Computed values

- the gas-phase dissociation InH(NEt2) → In(NEt2) + H: r2SCAN-D4//ωB97X-D3(BJ) (remark: not checked against measurements) bond dissociation energy at 0 K 1.13 eV
- gas-phase dissociation RuEt → Ru + C2H5: ωB97M-V//ωB97X-D3(BJ) (remark: not checked against measurements; a species has a lower, rearranged form; an atom's spin-orbit lowering may be too small) bond dissociation energy at 0 K 2.15 eV
- splitting of a free OsS3 molecule into neutral OsS2 and S fragments: B2GP-PLYP-D3(BJ)//ωB97X-D3(BJ) (remark: not checked against measurements) bond dissociation energy at 0 K 5.30 eV
- gas-phase dissociation Ta(NtBu)(OH) → Ta(NtBu) + OH: ωB97M-V//ωB97X-D3(BJ) (remark: not checked against measurements; spin-contaminated) bond dissociation energy at 0 K 5.12 eV
- splitting of a free BH2(OH2) molecule into neutral BH(OH2) and H fragments: r2SCAN-D4//ωB97X-D3(BJ) (remark: not checked against measurements; a structure keeps a stray imaginary mode; the neutral has a lower form) bond dissociation energy at 0 K 4.05 eV
- reaction Si(NH2)2(g) → Si(NH2)(g) + NH2(g): PBE0-D3(BJ)//ωB97X-D3(BJ) (remark: not checked against measurements) bond dissociation energy at 0 K 4.13 eV
- gas-phase dissociation HfCl3(NHMe) → HfCl2(NHMe) + Cl: ωB97M-V//ωB97X-D3(BJ) (remark: not checked against measurements) bond dissociation energy at 0 K 5.32 eV
- splitting of a free MoOF3 molecule into neutral MoOF2 and F fragments: r2SCAN-D4//ωB97X-D3(BJ) (remark: not checked against measurements) bond dissociation energy at 0 K 4.85 eV